Calculated properties

formula  system  experimental value  functional  calculated E_g (direct) [eV]
huanzalaite (magnesium wolframate)  (001) biaxial strain, ε = +1%  unstrained MgWO4 (wolframite, P2/c): band gap = 4.06 eV (direct, optical absorption)  QSGW  6.341